GaAs0.8125Sb0.1875/Al0.5625Ga0.4375As0.8125Sb0.1875 on GaAs(001) by HSE06 with spin–orbit coupling => conduction band step from GaAs0.8125Sb0.1875 to Al0.5625Ga0.4375As0.8125Sb0.1875 0.260 eV, valence band step from Al0.5625Ga0.4375As0.8125Sb0.1875 to GaAs0.8125Sb0.1875 0.311 eV, theoretical Eg(GaAs0.8125Sb0.1875) 0.989 eV, theoretical Eg(Al0.5625Ga0.4375As0.8125Sb0.1875) 1.561 eV
F-43m BAs(110) on Pnma Mg2SiO4(010) by r2SCAN+rVV10 with HSE06 band edges => valence band step from Mg2SiO4 to BAs 3.87 eV, conduction band step from Mg2SiO4 to BAs -1.16 eV
AlF3(10-14) grown on ZnSe(110) by r2SCAN+rVV10 with HSE06 band edges => valence band step from ZnSe to AlF3 -6.24 eV, conduction band step from ZnSe to AlF3 2.17 eV
HfW2(100) deposited on Sb2S3(100) by r2SCAN+rVV10 with HSE06 band edges (remark: this method failed a lab check: a barrier's change between two metals on one substrate) => Ec − EF at the interface 0.62 eV, EF − Ev at the interface 1.16 eV
C2/m Al2O3(100) on F-43m ZnS(110) by r2SCAN+rVV10 with HSE06 band edges => valence band step from ZnS to Al2O3 -1.16 eV, conduction band step from ZnS to Al2O3 2.08 eV
WO3(010)/Mg(0001) interface by r2SCAN+rVV10 with HSE06 band edges => Ec − EF at the interface -0.10 eV
Fm-3m Cu(110) on Cmc21 Ag2GeS3(100) by r2SCAN+rVV10 => shortest interatomic distance across the interface 2.30 Å, potential step due to the interface dipole -0.61 eV
Na2PtO2(001)/Ca2Si(100) stack by r2SCAN+rVV10 => work of separation (WoS) 1.37 J m-2, shortest interatomic distance across the interface 2.20 Å, potential step due to the interface dipole -1.31 eV
Rh2Ge deposited on BP(001) by r2SCAN meta-GGA => specific interfacial energy 0.92 J m-2
RhSi deposited on AlGaN2(10-10) by r2SCAN meta-GGA => specific interfacial energy 1.73 J m-2
a-Al2O3 with an IrTi overlayer by r2SCAN with HSE06 band edges (remark: a learned potential made the glass; doubtful) => EF − Ev at the interface 4.347 eV
NiAl(110) on HfC(001) (rock salt structure) by r2SCAN+rVV10 => interfacial cleavage energy 2.36 J m-2, Wad (capped at 2γ_metal) 2.36 J m-2, wetting angle 80 degrees, equilibrium interface separation deq 2.22 Å
Ag(111) on ZnO(11−20) (wurtzite structure) by r2SCAN+rVV10 (remark: this method failed a lab check: a work of adhesion's change between two substrates) => interfacial cleavage energy 1.09 J m-2, Wad (capped at 2γ_metal) 1.09 J m-2, wetting angle 97 degrees
CuAlTe2(103) grown on AgInSe2(103), coincidence cell 2 by r2SCAN+rVV10 (remark: not checked against measurements) => valence band step from AgInSe2 to CuAlTe2 0.61 eV, conduction band step from AgInSe2 to CuAlTe2 1.83 eV
SrZrO3/KTaO3 on KNbO3(001) by a dielectric-dependent hybrid with spin–orbit coupling (remark: this method failed a lab check: barrier for electrons) => conduction band step from SrZrO3 to KTaO3 -1.906 eV
ferroelectric orthorhombic HfO2(100)/KAlF4(001) stack by r2SCAN+rVV10 => work of separation (WoS) 0.29 J m-2, shortest interatomic distance across the interface 2.80 Å, potential step due to the interface dipole 0.77 eV
Fm-3m Ni(111) on P63/mmc Li3P(0001) by r2SCAN+rVV10 with HSE06 band edges (remark: this method failed a lab check: a barrier's change between two metals on one substrate) => Ec − EF at the interface -0.15 eV, EF − Ev at the interface 1.44 eV
NbSe3(001)/ZnAl2S4(110) stack by r2SCAN+rVV10 (remark: this method failed a lab check: work of separation) => work of separation (WoS) 0.49 J m-2
HfN(100)/ferroelectric orthorhombic ZrO2(100) stack by r2SCAN+rVV10 (remark: this method failed a lab check: work of separation) => work of separation (WoS) 2.23 J m-2
TiAl deposited on AlSb(001) by r2SCAN with HSE06 band edges (remark: this method failed a lab check: a barrier's change between two contacts on one III–V crystal; this method failed a lab check: a barrier's change between two nitrides or other such compounds on Si or Ge) => Ec − EF at the interface 0.99 eV, EF − Ev at the interface 0.58 eV
F-43m CdSe(110) on F-43m InP(110) by r2SCAN+rVV10 with dielectric-dependent hybrid r2SCAN band edges => valence band step from InP to CdSe -0.62 eV
Dy2O3(110)/Si3Ge(112) [diamond structure (110)] stack by r2SCAN+rVV10 => work of separation (WoS) 2.04 J m-2, shortest interatomic distance across the interface 1.70 Å, potential step due to the interface dipole -3.31 eV
a-Al2O3 with a CoTl overlayer by r2SCAN meta-GGA (remark: a learned potential made the glass; this method failed a lab check: effective work function on HfO₂) => EWF 3.889 eV
Pnma Ni2Ge(001) on Pm-3m TaIr3(100) by r2SCAN+rVV10 => work of separation (WoS) 4.80 J m-2, shortest interatomic distance across the interface 2.32 Å, V_CPD -0.26 eV